Relaxed structures from a DFT study of a free-standing (011) film of 8 cation layers cut from monoclinic (P21/c) Hf0.5Zr0.5O2; Hf and Zr in alternate planes, with 1 × (O replaced by 2 Cl) on each face per 38 Å² cell

They can include metastable forms, forms that only their symmetry keeps from distorting, and reference structures, such as a clean host or a free molecule. Many lattices were held, and may come from another functional. Learned potentials proposed many of the starting structures, and made any amorphous part.

A film (4 Cl, 8 Hf, 30 O and 8 Zr atoms), relaxed in r2SCAN+rVV10:
50
Lattice="5.1073 0 0 0.8419 7.3607 0 0 0 31.4" pbc="T T F"
Cl 2.691 4.242 7.024
Cl 3.39 0.16 8.22
O 0.677 2.853 9.289
Zr 2.156 4.393 9.317
O 1.556 6.448 9.466
Hf 1.639 1.069 9.642
O 2.983 2.57 10.099
O 3.922 4.947 10.2
Zr 5.126 6.478 10.824
O 0.138 1.087 11.127
Hf 4.659 3.127 11.084
O 2.547 0.209 11.294
O 1.092 4.614 11.275
O 3.485 3.686 12.687
O 5.743 6.526 12.865
Zr 1.367 0.667 12.958
O 0.719 2.71 13.016
Hf 1.773 4.637 13.275
O 2.974 6.209 13.792
O 3.093 1.213 13.915
Zr 4.251 2.797 14.492
O 5.316 4.75 14.757
Hf 4.674 6.78 14.802
O 0.29 0.897 14.917
O 2.521 3.758 15.075
O 3.472 7.321 16.35
O 4.885 2.827 16.562
Zr 1.347 4.312 16.652
O 5.807 6.365 16.687
Hf 0.92 0.936 16.961
O 2.105 2.489 17.529
O 3.062 4.852 17.658
Zr 4.238 6.457 18.174
O 4.457 1.045 18.431
Hf 3.809 3.061 18.505
O 5.386 4.553 18.613
O 1.67 0.033 18.735
O 2.616 3.509 20.15
O 4.923 6.466 20.193
O 5.033 2.664 20.33
Zr 0.518 0.609 20.369
Hf 0.887 4.605 20.625
O 2.111 6.112 21.227
O 2.198 1.138 21.36
Zr 3.543 2.664 21.841
O 4.458 4.667 21.981
Hf 3.857 6.683 22.099
O 4.494 0.864 22.171
Cl 1.712 3.577 23.203
Cl 3.324 6.813 24.376
